Computed values

YTa2Ru3 (P4/mmm, #123)
functional: DFT (PBEsol)
lowest optical phonon at the zone centre (negative if imaginary): 65.58 cm⁻¹
resistivity from phonons at 300 K (in the basal plane): 45.35 μΩ cm
resistivity from phonons at 300 K (along c): 42.30 μΩ cm
electron-phonon coupling constant λ: 0.579
electrons' mean free path at 300 K: 5.138 nm

Ta2C (Pnnm)
functional: LDA+SOC
density of states within about 0.2 eV of the Fermi level: 0.280 states/eV per atom